DFT results

Within r2SCAN+rVV10, a free-standing (001) film of 6 cation layers cut from tetragonal (P42/nmc) ZrO2 (indexed on a 3.6 × 3.6 × 5.2 Å cell, 2×1 cell, bare) (remark: not checked against measurements) is found to have a mean bond length of O bound to 2 cations (at the surface) of 2.03 Å, a mean Bader charge of O bound to 2 cations (at the surface) of -1.27 e, a mean bond length of O bound to 4 cations (at the surface) of 2.25 Å and a mean Bader charge of O bound to 4 cations (at the surface) of -1.34 e.
an isolated slab with 12 metal-atom layers built from bulk ferroelectric Pca21 HfO$_{2}$ in the (101) orientation (polarization along c, 1 OH⁻ adsorbed on the positive surface and 1 H⁺ on the negative surface per 36 Å² cell) was studied in r2SCAN+rVV10 (remark: not checked against measurements), where its mean bond length of O bound to 2 cations (at the polarization's positive face) equals 2.02 Å, its mean Bader charge of O bound to 2 cations (at the polarization's positive face) equals -1.28 e, its mean bond length of O bound to 3 cations (at the polarization's positive face) equals 2.16 Å, its mean Bader charge of O bound to 3 cations (at the polarization's positive face) equals -1.32 e, its mean bond length of OH bound to 2 cations (at the polarization's positive face) equals 2.20 Å and its mean Bader charge of OH bound to 2 cations (at the polarization's positive face) equals -0.69 e.
Within r2SCAN+rVV10, an M-phase (P21/c) Hf$_{0.5}$Zr$_{0.5}$O$_{2}$ (010) film with 6 layers of metal ions and vacuum on both sides (Hf/Zr alternating plane by plane, after adsorption of 1 H$_{2}$O per side per 27 Å² cell) (remark: not checked against measurements; sensitive to the arrangement of H) is found to have a mean bond length of O bound to 2 cations (at the face with the lower vacuum level) of 2.03 Å, a mean Bader charge of O bound to 2 cations (at the face with the lower vacuum level) of -1.26 e, a mean bond length of O bound to 3 cations (at the face with the lower vacuum level) of 2.13 Å, a mean Bader charge of O bound to 3 cations (at the face with the lower vacuum level) of -1.32 e, a mean bond length of OH bound to 2 cations (at the face with the lower vacuum level) of 2.16 Å and a mean Bader charge of OH bound to 2 cations (at the face with the lower vacuum level) of -0.68 e.